Compound & Symmetry & System & Theory & Remark & Formation energy [eV per atom] \\
\hline
rhombohedral In2ZrI6 & #148 & - & rVV10 & - & -1.10 \\
monoclinic VSnSSe3 & #6 & freestanding sheet, 1 layer & r2SCAN & doubtful: it includes the strain energy of another functional's geometry & -0.58 \\
monoclinic ordered MoSe1.5Te0.5 & #12 & freestanding sheet, 1 layer & r2SCAN & doubtful: it includes the strain energy of another functional's geometry & -0.60 \\
ZrNbN2 & P63mc & - & HSE06 & - & -1.37 \\